First-principles data

* ABC-type thermal ALD of Ru on Ru(0001) (A = RuF5, B = NH3, C = H2), doses: 10 Pa for 2 s then 100 Pa for 10 s then 100 Pa for 10 s, with 5 s purges: a mean-field microkinetic model on rev-vdW-DF2 (worse than guessing on published processes) (remark: this model missed its lab check; no growth of Ru; that may be false, as this functional puts deposition too far uphill; a gap in growth may be false, as a full layer can jam in the model) net growth per cycle (GPC) of Ru at 300 °C 0.020 atoms/nm²
* thermal ALD of RuSi on Ru/Si-terminated CsCl-type RuSi(110) from Ru(dmbd)(CO)3, then SiCl4, then H2, doses: 10 Pa for 2 s then 100 Pa for 10 s then 100 Pa for 10 s, with 5 s purges, dmbd: 2,3-dimethylbutadiene: a mean-field microkinetic model on RPBE//rev-vdW-DF2 (worse than guessing on published processes) (remark: this model missed its lab check; growth from the precursor alone may be false; the model has no sink for the precursor's carbon, so any that stays limits growth; some by-products' volatility is assumed; no growth of RuSi; that may be false, as this functional puts deposition too far uphill) net growth per cycle (GPC) of Ru at 100 °C 0.00 atoms/nm², net growth per cycle (GPC) of Si at 100 °C 0.00 atoms/nm², net growth per cycle (GPC) of Ru at 200 °C 0.00 atoms/nm², net growth per cycle (GPC) of Si at 200 °C 0.00 atoms/nm², net growth per cycle (GPC) of Ru at 300 °C 0.00 atoms/nm², net growth per cycle (GPC) of Si at 300 °C 0.00 atoms/nm²